Fm-3m LaMg3(100) on C2/c Y2MoO6(100) / r²SCAN+rVV10 (remark: this method failed a lab check: work of separation) / separation work 2.26 J m-2
Ni3Se2(10-11) [R32] grown on FePt(001) [P4/mmm] / r²SCAN+rVV10 / separation work 2.90 J m-2 / closest atomic contact across the interface 2.38 Å / Φ(Ni3Se2) − Φ(FePt) 0.10 eV
Mg(0001) deposited on Mo2C(111) / r²SCAN+rVV10 / ideal work of separation (W_sep) 2.71 J m-2 / work of adhesion (capped at twice the metal surface energy) 1.33 J m-2 / equilibrium wetting angle θ_eq 0 ° / interfacial spacing d 1.32 Å
TiN(001) deposited on VN(110) / r²SCAN+rVV10 / ideal work of separation (W_sep) 2.25 J m-2 / work of adhesion (capped at twice the metal surface energy) 2.25 J m-2 / equilibrium wetting angle θ_eq 75 ° / interfacial spacing d 1.94 Å
LaOS(201) [Cmce] grown on RbI(110) [Fm-3m] / r²SCAN+rVV10 / separation work 0.45 J m-2 / closest atomic contact across the interface 2.66 Å / interface dipole potential step ΔV 0.17 eV
GaAs(110) [F-43m] grown on BiGaO3(001) [Pcca] / r²SCAN+rVV10 / separation work 1.03 J m-2 / closest atomic contact across the interface 1.92 Å / interface dipole potential step ΔV 0.23 eV
AgMg(110) deposited on WC-terminated W2C(110) / r²SCAN+rVV10 / ideal work of separation (W_sep) 2.43 J m-2 / work of adhesion (capped at twice the metal surface energy) 2.18 J m-2 / equilibrium wetting angle θ_eq 0 ° / interfacial spacing d 1.84 Å
P63/mmc Na3As(10-10) on Fm-3m HfO2(110) / r²SCAN+rVV10 / separation work 0.85 J m-2 / closest atomic contact across the interface 2.19 Å / interface dipole potential step ΔV -0.55 eV
TaN(10-10) [P-6m2] grown on ScNiSb(110) [F-43m] / r²SCAN+rVV10 (remark: this method failed a lab check: work of separation) / separation work 1.76 J m-2
Si3Ge(210) [P-4m2] [diamond structure (310)] grown on RbHoO2(10-11) [R-3m] / r²SCAN+rVV10 / separation work 1.44 J m-2 / closest atomic contact across the interface 1.69 Å / interface dipole potential step ΔV 4.67 eV
Bi(0001) deposited on W2C(111) / r²SCAN+rVV10 / ideal work of separation (W_sep) 1.94 J m-2 / work of adhesion (capped at twice the metal surface energy) 0.62 J m-2 / equilibrium wetting angle θ_eq 0 ° / interfacial spacing d 1.39 Å
PtS(101) [P4_2/mmc] grown on Cs2S3(010) [Cmc2_1] / r²SCAN+rVV10 / separation work 0.63 J m-2 / closest atomic contact across the interface 2.36 Å / interface dipole potential step ΔV 2.89 eV
RuO2(101) [P4_2/mnm] grown on IrSi(011) [Pnma] / r²SCAN+rVV10 / separation work 2.21 J m-2 / closest atomic contact across the interface 1.64 Å / Φ(RuO2) − Φ(IrSi) 0.35 eV
LaSn3(100) [Pm-3m] grown on TaN(10-11) [P-62m] / r²SCAN+rVV10 / separation work 2.13 J m-2 / closest atomic contact across the interface 2.36 Å / Φ(LaSn3) − Φ(TaN) -0.66 eV
CdS(110) [F-43m] grown on Sb2Se3(100) [Pnma] / r²SCAN+rVV10 / separation work 0.36 J m-2 / closest atomic contact across the interface 3.09 Å / interface dipole potential step ΔV 0.64 eV
P-4m2 InGaP2(112) [zincblende (110)] on P31c Si3N4(10-10) / r²SCAN+rVV10 / separation work 1.67 J m-2 / closest atomic contact across the interface 2.22 Å / interface dipole potential step ΔV 0.48 eV
Cmc21 Bi2GeO5(100) on I-42m Cu2CdSnS4(001) / r²SCAN+rVV10 / separation work 0.55 J m-2 / closest atomic contact across the interface 2.15 Å / interface dipole potential step ΔV -0.17 eV
SrZnF4(001) [I4_1/a] grown on ZrO2(100) [P4_2/nmc] / r²SCAN+rVV10 / separation work 1.49 J m-2 / closest atomic contact across the interface 2.18 Å / interface dipole potential step ΔV -0.21 eV
R-3m Y2C(0001) on P63/mmc BaAgSb(0001) / r²SCAN+rVV10 (remark: this method failed a lab check: work of separation) / separation work 0.42 J m-2
Al3Sc(111) deposited on ReB2(10−10) / r²SCAN+rVV10 (remark: this method failed its lab check) / ideal work of separation (W_sep) 4.24 J m-2 / work of adhesion (capped at twice the metal surface energy) 3.00 J m-2 / equilibrium wetting angle θ_eq 0 °
PbBrF(001) [P4/nmm] grown on Si3N4(10-10) [P6_3/m] / r²SCAN+rVV10 / separation work 0.44 J m-2 / closest atomic contact across the interface 2.48 Å / interface dipole potential step ΔV -1.24 eV
Tl(0001) deposited on Al-terminated AlB2(0001) / r²SCAN+rVV10 / ideal work of separation (W_sep) 1.08 J m-2 / work of adhesion (capped at twice the metal surface energy) 0.94 J m-2 / equilibrium wetting angle θ_eq 0 ° / interfacial spacing d 2.70 Å
Nb2Se(100) [C2/m] grown on CuI(110) [F-43m] / r²SCAN+rVV10 (remark: this method failed a lab check: work of separation) / separation work 0.84 J m-2
I4/mcm KN3(100) on P21/m V2O5(001) / r²SCAN+rVV10 / separation work 0.32 J m-2 / closest atomic contact across the interface 2.83 Å / interface dipole potential step ΔV -1.70 eV
Co(0001) deposited on TaN-terminated ε-TaN-structured TaN(11−21) / r²SCAN+rVV10 (remark: this method failed its lab check) / ideal work of separation (W_sep) 3.44 J m-2 / work of adhesion (capped at twice the metal surface energy) 3.44 J m-2 / equilibrium wetting angle θ_eq 69 °
Rh(001) on ZnGa2O4(001) (spinel structure) / r²SCAN+rVV10 (remark: this method failed a lab check: a work of adhesion's change between two substrates) / ideal work of separation (W_sep) 1.56 J m-2 / work of adhesion (capped at twice the metal surface energy) 1.56 J m-2 / equilibrium wetting angle θ_eq 120 °
Au(111) deposited on TeO2(101) / r²SCAN+rVV10 (remark: this method failed a lab check: a work of adhesion's change between two substrates) / ideal work of separation (W_sep) 0.54 J m-2 / work of adhesion (capped at twice the metal surface energy) 0.54 J m-2 / equilibrium wetting angle θ_eq 124 °
NbRu(101) [P4/mmm] grown on Cu2ZnGeS4(001) [I-42m] / r²SCAN+rVV10 (remark: this method failed a lab check: work of separation) / separation work 2.29 J m-2
Tl(0001) deposited on quartz-structured SiO2(0001) / r²SCAN+rVV10 (remark: this method failed a lab check: a work of adhesion's change between two substrates) / ideal work of separation (W_sep) 0.24 J m-2 / work of adhesion (capped at twice the metal surface energy) 0.24 J m-2 / equilibrium wetting angle θ_eq 120 °
OsAl2(001) [I4/mmm] grown on Bi2OS2(001) [P4/nmm] / r²SCAN+rVV10 / separation work 1.57 J m-2 / closest atomic contact across the interface 2.25 Å / interface dipole potential step ΔV -0.80 eV
Cu2HgGeS4(110) [I-42m] grown on SrSe(100) [Fm-3m] / r²SCAN+rVV10 / separation work 0.55 J m-2 / closest atomic contact across the interface 2.36 Å / interface dipole potential step ΔV 1.23 eV
Cu(001) deposited on MgB2(10−11) / r²SCAN+rVV10 / ideal work of separation (W_sep) 2.79 J m-2 / work of adhesion (capped at twice the metal surface energy) 2.79 J m-2 / equilibrium wetting angle θ_eq 68 ° / interfacial spacing d 1.69 Å